crystal  symmetry  functional  mean density of states in a window of roughly ±0.4 eV centred on E_F [states/eV per atom]
HfPdNiAl  P63mc  HSE06  0.422